DFT results

We ran r2SCAN+rVV10 on Ag1 Lu1 Te2 (space group P-3m1, no. 164) and found that its net magnetic moment μ is 0.00 μ_B/atom.
We ran r2SCAN+rVV10 on N1 O2 Ti2 (space group P-3m1, no. 164) (remark: the magnetic order is undecided) and found that its net magnetic moment μ is 0.12 μ_B/atom.